According to transition-state theory on HSE06-D3(BJ)//r2SCAN+rVV10, the reaction [C6H6N]* + MoO2Br2 → Br* + [C6H6N]MoO2Br at a full inhibitor layer of aniline (bound by aniline + OH* → C6H6N* + H2O; 4.5 per nm²) on a-Al<sub>2</sub>O<sub>3</sub> (7.2 OH/nm²) (1.11 nm² cell, gas at 10 Pa) (remark: not checked against measurements; from a constrained structure, not a true saddle; one patch of a glass that a learned potential made; the slab has a lower form; the top may be a constrained point on the way into the layer; with estimated vibrations) has a log10 of the rate constant of the reaction from the adsorbed state in s⁻¹ (400 °C) of 1.1.
According to transition-state theory on optB88-vdW//r2SCAN+rVV10, the reaction [C4H4N]* + Mo(CO)6 → [C4H4N]Mo(CO)5* + CO at a full inhibitor layer of pyrrole (bound by pyrrole → C4H4N* + ½ H2; 3.9 per nm²) on pristine (100) surface of TiN (1.78 nm² cell, gas at 10 Pa) (remark: not checked against measurements; an unconfirmed saddle; with estimated vibrations) has a Arrhenius activation energy of the reaction from the adsorbed state (250 °C) of 1.26 eV, a log10 of the rate constant of the reaction from the adsorbed state in s⁻¹ (250 °C) of 1.0 and a log10 of the reaction probability per collision (250 °C) of -11.1.